DFT results

We ran r2SCAN on r2SCAN+rVV10 geometries on a surface Ru atom (bonded to 6 Al and 4 Ru, and to O of the adsorbate; level with the adsorbate-free surface's top heavy atom; one of 4 alike) beside reacted O3 (split into 3 × O (on Al and Ru)) on bare RuAl(110) (coverage 1.00 per nm²) (remark: other products may be lower) and found that its ground-state partial charge on Ru from Bader analysis is -1.32 e, its q_Bader(Ru) with the core hole (hole charge included) is -1.24 e and its CLS_max − CLS_min for Ru 3d5/2 over like atoms (initial state) is 0.12 eV.
We ran r2SCAN on r2SCAN+rVV10 geometries on a surface Ru atom (bonded to O and 9 Ru, and to Si of the adsorbate; 1.2 Å below the adsorbate-free surface's top heavy atom; one of 2 alike) beside reacted Si2Cl6 (split into Cl4Si2 (on O and Ru) and 2 × Cl (on Ru)) on 0.25 ML O(hcp)/Ru(0001)-(2×2) (coverage 0.99 per nm²) (remark: other products may be lower) and found that its ground-state partial charge on Ru from Bader analysis is 0.06 e, its q_Bader(Ru) with the core hole (hole charge included) is -0.23 e and its CLS_max − CLS_min for Ru 3d5/2 over like atoms (initial state) is 0.19 eV.